compound & case & theory & remark & result \\
\hline
Ge on Zr's site in amorphous Zr41Si11N48 & mean over sites & PBEsol on r²SCAN geometries & not checked against measurements; a learned potential made the glass; some hops differ from the host atom's; sites were chosen for an easy hop of the host's atom & E_bind to an adjacent Zr vacancy (> 0 for attraction) 0.39 eV \\
substitutional tantalum on an zirconium site in a-Cu50Zr50 & site-averaged & r2SCAN & not checked against measurements; a learned potential made the glass; only 1 site gave a value; sites were chosen for an easy hop of the host's atom & E_bind to an adjacent Zr vacancy (> 0 for attraction) -0.35 eV; energy barrier for hopping into an adjacent Zr vacancy 0.68 eV \\
Li on Zr's site in amorphous Ru50Zr50 & mean over sites & PBEsol on r²SCAN geometries & not checked against measurements; a learned potential made the glass; only 1 site gave a value; sites were chosen for an easy hop of the host's atom & E_bind to an adjacent Zr vacancy (> 0 for attraction) -0.03 eV \\
substitutional potassium on an zirconium site in a-ZrB2 & site-averaged & RPBE on r²SCAN geometries & not checked against measurements; a learned potential made the glass; sites were chosen for an easy hop of the host's atom & E_bind to an adjacent Zr vacancy (> 0 for attraction) 0.54 eV \\
substitutional tantalum on an zirconium site in a-ZrB2 & site-averaged & RPBE on r²SCAN geometries & not checked against measurements; a learned potential made the glass; some hops differ from the host atom's; sites were chosen for an easy hop of the host's atom & E_bind to an adjacent Zr vacancy (> 0 for attraction) -0.07 eV; E_a(vacancy hop) − E_a(Zr self-hop), from barrier difference minus vacancy binding 0.89 eV \\